First-principles data

HISS+SOC predicts that a (010) slab of potassium lead tin selenide (K2PbSn2Se4) (No. 12) (4.2 Å film) has an electron affinity of 3.47 eV.
HISS gives a (100)-oriented CdSbP surface (No. 5) (6.6 Å film) an electron affinity of 4.28 eV.
HSE06+D3(BJ) gives a sheet of palladium fluoride (PdF4) (No. 64) (1 layer) (remark: doubtful) an electron affinity of 9.90 eV.
DFT-r2SCAN gives a boron substitutional on zinc in a sheet of zinc molybdenum oxide (ZnMoO4) (1 in 6) (remark: doubtful) an electron affinity of 4.88 eV.
HSE06+D3 predicts that a sheet of tin zinc sulfide (SnZnS2) (No. 8) (1 layer) (remark: doubtful) has an electron affinity of 3.81 eV.
HISS gives a (001) slab of lead oxide (PbO2) (No. 12) (8.4 Å film) an electron affinity of 7.46 eV.
DFT (LDA) gives a (11-20) film of potassium iridium sulfide (KIrS2) (about 11 Å thick (on the ordered crystal's own axes), with Cs for the outermost K) an electron affinity of 2.59 eV.
HLE17 gives a (110) slab of potassium fluoride (KF) (No. 221) (9.0 Å film) an electron affinity of 0.92 eV.
rVV10 predicts that a sheet of CaS2O6 (R3) (1 layer) has an electron affinity of 2.86 eV.
DFT-PBEsol gives a (010) slab of ytterbium fluoride (YbF3) (No. 62) (13.5 Å film) (remark: 4f levels left out) an electron affinity of 2.31 eV.
DFT-HSE06 predicts that a (11-20)-oriented CdCN2 surface (No. 166) (5.3 Å film) has an electron affinity of 2.29 eV.
DFT-PBEsol predicts that a (10-11) slab of lutetium oxide (Lu2O3) (No. 167) (9.2 Å film) has an electron affinity of 2.32 eV. Measurements on Lu2O3 (Ia-3) find an electron affinity of 2 eV.